First-principles data

compound & symmetry & case & method & result \\
\hline
sphalerite (SZn) & - & +2.25% shear strain between [110] and [001] & DFT-r2SCAN & strain energy 1.548 meV per atom; τ 1.126 GPa \\
CoPdSi$_{2}$ & Pmc2$_{1}$, orthorhombic & - & DFT-HSE06 & calculated energy band gap 0.0 eV \\